Calculated properties

Ge (germanium), Fe$_\text{i}$, at the measured lattice, charge +1, spin 3/2, about C3v symmetry, nucleus: Ge with 4 Ge at 2.45 to 2.52 Å and 1 Fe at 2.52 Å, 2.52 Å from the atom with the most spin, mean of 3 alike / r2SCAN on HSE06 geometries (remark: the isotropic part lacks core polarization) / isotropic component of the germanium-73 hyperfine tensor: -1.58 MHz / anisotropic ⁷³Ge hyperfine coupling constant b (A∥ = a + 2b): 0.68 MHz
rutile germanium(IV) oxide, N$_\text{O}$-N$_\text{O}$, charge 0, spin 1, about C2h symmetry, nucleus: Ge with 5 O at 1.88 to 1.89 Å and 1 N at 1.94 Å, 1.94 Å from the atom with the most spin, mean of 2 alike / PBEsol on HSE06 geometries (remark: the isotropic part lacks core polarization) / isotropic component of the germanium-73 hyperfine tensor: 7.10 MHz / anisotropic ⁷³Ge hyperfine coupling constant b (A∥ = a + 2b): 0.17 MHz